First-principles data

crystal; case; theory; remark; result
Zn-substituted perovskite BaTiO3 (1 Zn on Ba sites per 8 formula units); P4mm, stress-free; r²SCAN+rVV10; not checked against measurements; "share of O in the valence band edge 0.99; share of Ti in the conduction band edge 0.97"
Ba-substituted perovskite SrTiO3 (4 Ba on Sr sites per 8 formula units); one quasi-random cell, (110) film at 0% biaxial strain, space group Cc; r²SCAN+rVV10; "not checked against measurements; for one orientation of the dopants"; "share of O in the valence band edge 0.99; share of Ti in the conduction band edge 0.91; share of O in the conduction band edge 0.07"